Computed values

## reaction Cu(acac)2* → Cu(CH3C(O)CHC(CH2)O)(acac)* + H* on Al/Cu-terminated η2-CuAl(001) (axes b < c < a), acac: acetylacetonate
harmonic transition-state theory on RPBE//rev-vdW-DF2 results
remark: it probably has a faster way to split
log10 of the forward rate constant in s⁻¹ (200 °C): 3.5
log10 of the forward rate constant in s⁻¹ (300 °C): 4.8
log10 of the forward rate constant in s⁻¹ (400 °C): 5.8
log10 of the backward rate constant in s⁻¹ (300 °C, per site at unit coverages): 2.6
log10 of the reaction probability per collision from the gas (300 °C): 0.0

## O₂(ads) → 2 O(ads) on Ru(0001) covered with 5.9 CO nm⁻², 1.02 nm² cell
harmonic transition-state theory on RPBE//rev-vdW-DF2 results
remark: an adsorbed state may be short-lived; no saddle, as the path falls straight to the products
log10 of the forward rate constant in s⁻¹ (200 °C): 11.8
log10 of the forward rate constant in s⁻¹ (300 °C): 11.9
log10 of the forward rate constant in s⁻¹ (400 °C): 12.0

## formation of AlI₂* and I* from AlI₃* on the Al/Sc-terminated Al₃Sc(111) slab with Al preadsorbed at an areal density of 16.4 nm⁻², 1.16 nm² cell
harmonic transition-state theory on rev-vdW-DF2 results
remark: this method missed its lab check on clean surfaces' barriers; the surface itself rearranges; the layer rearranges into a lower form than its reference; an adsorbed state may be short-lived; counts from the reactant's rearranged layer; may be too fast, as any rise to the separated fragments isn't counted
log10 of the forward rate constant in s⁻¹ (200 °C): 12.0
log10 of the forward rate constant in s⁻¹ (300 °C): 12.0
log10 of the forward rate constant in s⁻¹ (400 °C): 12.1

## reaction Si3H8* → SiH3SiH2* + SiH3* on Ni/Si-terminated NiSi(111) precovered with 1.9 Me-amd per nm², 1.54 nm² cell, Me-amd: N,N'-dimethylacetamidinate
harmonic transition-state theory on optB88-vdW//rev-vdW-DF2 results
remark: the same calculation in rev-vdW-DF2 missed its lab check on clean surfaces' barriers; the layer rearranges into a higher form than its reference, and a lower one may exist; an adsorbed state may be short-lived; it may split as it lands; the search may have missed a lower arrangement of the layer; the barrier may be far too high, as the top wasn't joined to the reactant; no saddle, as the path falls straight to the products
log10 of the forward rate constant in s⁻¹ (200 °C): 5.8
log10 of the forward rate constant in s⁻¹ (300 °C): 6.8
log10 of the forward rate constant in s⁻¹ (400 °C): 7.5

## the reaction Mo((CH3)3CN)2(N(CH3)2)2* → Mo((CH3)3CN)2(CH3NCH2)(N(CH3)2)* + H* on Si-terminated tetragonal MoSi2(112) precovered with 19.4 Mo per nm², 1.65 nm² cell
harmonic transition-state theory on optB88-vdW//rev-vdW-DF2 results
remark: the same calculation in rev-vdW-DF2 missed its lab check on clean surfaces' barriers; an adsorbed state may be short-lived; only an estimate, as no saddle converged; may be too fast, as any rise to the separated fragments isn't counted
log10 of the forward rate constant in s⁻¹ (200 °C): 10.4
log10 of the forward rate constant in s⁻¹ (300 °C): 11.0
log10 of the forward rate constant in s⁻¹ (400 °C): 11.3

## surface reaction MoP(PF₃)₃(ads) → MoP(PF₃)₂(ads) + PF₃(ads) on Mo/N-terminated β-Mo₂N(001)
harmonic transition-state theory on optB88-vdW//rev-vdW-DF2 results
remark: the same calculation in rev-vdW-DF2 missed its lab check on barriers; the program warned about an electronic state; only an estimate, as no saddle converged
log10 of the forward rate constant in s⁻¹ (200 °C): 9.9
log10 of the forward rate constant in s⁻¹ (300 °C): 10.3
log10 of the forward rate constant in s⁻¹ (400 °C): 10.6
log10 of the backward rate constant in s⁻¹ (300 °C, per site at unit coverages): 12.7

## reaction AlH(Me-amd)* → AlH* + Me-amd* on Al/Cu-terminated θ-CuAl2(101), Me-amd: N,N'-dimethylacetamidinate
harmonic transition-state theory on optB88-vdW//rev-vdW-DF2 results
remark: the same calculation in rev-vdW-DF2 missed its lab check on barriers
log10 of the forward rate constant in s⁻¹ (200 °C): 2.5
log10 of the forward rate constant in s⁻¹ (300 °C): 4.1
log10 of the forward rate constant in s⁻¹ (400 °C): 5.1
log10 of the backward rate constant in s⁻¹ (300 °C, per site at unit coverages): 7.7

## the reaction MoI4* → MoI3* + I* on Mo(110) precovered with 10.7 O per nm², 1.12 nm² cell
harmonic transition-state theory on RPBE//rev-vdW-DF2 results
remark: the layer rearranges into a higher form than its reference, and a lower one may exist; it may split as it lands; the layer has a lower arrangement that the search missed; the saddle has no imaginary mode on a rigid slab; may be too fast, as any rise to the separated fragments isn't counted
log10 of the forward rate constant in s⁻¹ (200 °C): 2.9
log10 of the forward rate constant in s⁻¹ (300 °C): 4.6
log10 of the forward rate constant in s⁻¹ (400 °C): 5.8

## Ni(C₂H₄)Cl* → NiCl* + C₂H₄* on Al-terminated NiAl(100)
harmonic transition-state theory on r2SCAN+rVV10//rev-vdW-DF2 results
remark: the same calculation in rev-vdW-DF2 missed its lab check on barriers
log10 of the forward rate constant in s⁻¹ (200 °C): 6.5
log10 of the forward rate constant in s⁻¹ (300 °C): 7.7
log10 of the forward rate constant in s⁻¹ (400 °C): 8.6
log10 of the backward rate constant in s⁻¹ (300 °C, per site at unit coverages): 6.3

## SiHCl₃(ads) → SiCl₃(ads) + H(ads) on Si-terminated RhSi(011), MnP structure with axes b < a < c, at an Rh precoverage of 20.2 nm⁻², 1.58 nm² cell
harmonic transition-state theory on rev-vdW-DF2 results
remark: this method missed its lab check on clean surfaces' barriers; an adsorbed state may be short-lived; it may split as it lands; the path may rise further; only an estimate, as no saddle converged; may be too fast, as any rise to the separated fragments isn't counted; further bonds break past the saddle
log10 of the forward rate constant in s⁻¹ (200 °C): 10.6
log10 of the forward rate constant in s⁻¹ (300 °C): 10.9
log10 of the forward rate constant in s⁻¹ (400 °C): 11.2

## bond cleavage in CH₃OH* to yield CH₂OH* and H* on Rh(111) with an acetylacetonate adlayer of 1.9 ligands nm⁻², 1.57 nm² cell, acac: acetylacetonate
harmonic transition-state theory on optB88-vdW//rev-vdW-DF2 results
remark: the same calculation in rev-vdW-DF2 missed its lab check on clean surfaces' barriers; the barrier may be too high, as the path starts above the reactants' lowest state
log10 of the forward rate constant in s⁻¹ (200 °C): 5.3
log10 of the forward rate constant in s⁻¹ (300 °C): 6.6
log10 of the forward rate constant in s⁻¹ (400 °C): 7.6
log10 of the backward rate constant in s⁻¹ (300 °C, per site at unit coverages): 9.3

## CH₃CH(CH₃)O ligand dissociation Ti(CH₃CH(CH₃)O)4* → Ti(CH₃CH(CH₃)O)3* + CH₃CH(CH₃)O* on the Si-terminated (111) surface of C54 TiSi₂ at an I precoverage of 4.4 nm⁻², 1.82 nm² cell
harmonic transition-state theory on rev-vdW-DF2 results
remark: this method missed its lab check on clean surfaces' barriers; the surface itself rearranges; the layer rearranges into a higher form than its reference, and a lower one may exist; only an estimate, as no saddle converged; may be too fast, as any rise to the separated fragments isn't counted
log10 of the forward rate constant in s⁻¹ (200 °C): 1.1
log10 of the forward rate constant in s⁻¹ (300 °C): 2.5
log10 of the forward rate constant in s⁻¹ (400 °C): 3.4

## reaction Hf(N(CH3)2)3(Cp)* → Hf(cyclo[CCHCHCHCH])(N(CH3)2)3* + H* on Si-terminated HfSi(210) (axes b < c < a)
harmonic transition-state theory on rev-vdW-DF2 results
remark: this method missed its lab check on barriers
log10 of the forward rate constant in s⁻¹ (200 °C): 6.7
log10 of the forward rate constant in s⁻¹ (300 °C): 7.8
log10 of the forward rate constant in s⁻¹ (400 °C): 8.5
log10 of the reaction probability per collision from the gas (300 °C): -0.1

## Hf(NH₂)I₃*-to-Hf(HI)(NH)I₂* step over the Hf/N-terminated HfN(100) facet
harmonic transition-state theory on RPBE//rev-vdW-DF2 results
log10 of the forward rate constant in s⁻¹ (200 °C): -10.7
log10 of the forward rate constant in s⁻¹ (300 °C): -6.3
log10 of the forward rate constant in s⁻¹ (400 °C): -3.2
log10 of the backward rate constant in s⁻¹ (300 °C): 10.0

## splitting of Zn(C₂H₅)F* into co-products ZnF* and C₂H₅* on the (111) face of platinum
harmonic transition-state theory on r2SCAN+rVV10//rev-vdW-DF2 results
remark: the same calculation in rev-vdW-DF2 missed its lab check on barriers; the saddle is mainly another motion than the bond's breaking
log10 of the forward rate constant in s⁻¹ (200 °C): 10.6
log10 of the forward rate constant in s⁻¹ (300 °C): 11.0
log10 of the forward rate constant in s⁻¹ (400 °C): 11.3
log10 of the backward rate constant in s⁻¹ (300 °C, per site at unit coverages): 0.2
log10 of the reaction probability per collision from the gas (300 °C): 0.0

## decomposition of SiH₂I₂* to SiHI₂* + H* over silicon-terminated tetragonal WSi₂(112) with preadsorbed oxygen (12.9 atoms/nm²), 1.24 nm² cell
harmonic transition-state theory on rev-vdW-DF2 results
remark: this method missed its lab check on clean surfaces' barriers; the surface itself rearranges; it may split as it lands; may include a further rebuilding of the surface
log10 of the forward rate constant in s⁻¹ (200 °C): -0.5
log10 of the forward rate constant in s⁻¹ (300 °C): 1.8
log10 of the forward rate constant in s⁻¹ (400 °C): 3.4